{"compound": "Ba₁₂Cu₅In", "space_group": "#71", "method": "DFT (r2SCAN)", "indium electric field gradient (Vzz) [×10²¹ V/m²]": 5.90, "asymmetry parameter of the electric field gradient at In": 0.16, "In quadrupolar coupling magnitude [MHz]": 110, "highest NQR transition frequency for In [MHz]": 18.3}
{"compound": "SrCa₈As₆", "space_group": "#148", "system": "manganese substituting for calcium, 18f site at (0.0, 0.34, 0.78), most favorable growth conditions for the defect", "method": "r²SCAN+rVV10 with HSE06 band edges", "remark": "further charges may be stable", "ΔHf (EF = E_VBM + Eg/2) [eV]": 0.58}